Computed values

1. B1 magnesia, biaxial ε_∥ = +3.6%, (110) plane: r²SCAN energy relative to the unstrained cell 27.76 meV/atom, mean in-plane stress, positive in tension 13.03 GPa
2. In5NAs4 (Imm2, no. 44): r²SCAN energy of formation -0.24 eV per atom
3. Mg2In3 (R-3m, no. 166): AM05 lowest optical phonon at the zone centre (negative if imaginary) 42.20 cm⁻¹
4. Rb2SnCl4Br2 (I4/mmm, no. 139): PET-MAD-S 1.6+D3(BJ) (machine-learned potential) energy of formation -1.76 eV per atom
5. Pt2PdAl (Fmmm): SOGGA volume 14.3 Å³ per atom
6. Ta4Au (I4/m, no. 87): r²SCAN lattice constant a 7.151 Å, lattice constant c 3.491 Å, density 17.13 g/cm³, mean distance to the nearest neighbour 2.834 Å
7. CaCu2S2 (P-3m1, no. 164): WC+SOC theoretical smallest direct gap 0.961 eV
8. GeSi3C4 (P-4m2): HISS theoretical smallest direct gap 2.830 eV
9. Li2H4O2BrI (Pmm2, no. 25), -0.5% [001] uniaxial strain: r2SCAN+D3(BJ) lowest optical phonon at the zone centre (negative if imaginary) 46.02 cm⁻¹, mean electronic relative permittivity 3.029, long-wavelength refractive index (mean over directions) 1.740
10. CaMnF6 (R-3m, no. 166), at the lattice parameters of SrMnF6: GW (G0W0 from HSE06) theoretical band gap 7.58 eV
11. NaAlSnTeSe3 (P1, no. 1), at 6 gigapascals: GGA-PBEsol static permittivity 14.9
12. NbPO5 (P4/nmm), +0.8% biaxial strain in the (100) plane: DD-RSH-CAM theoretical band gap 6.79 eV